Calculated properties

- HfO2 (space group P42/nmc, No. 137), neutral interstitial hafnium (Hf_i), 24-site supercell: r²SCAN+rVV10 theoretical widest gap near the Fermi level 2.718 eV, theoretical gap between filled and empty levels 0.920 eV; vs expt.: undoped HfO2 (phase not stated): band gap = 5.8 eV (approximate)
- In3AlO6 (space group R3): PBE0@PBE theoretical band gap 4.04 eV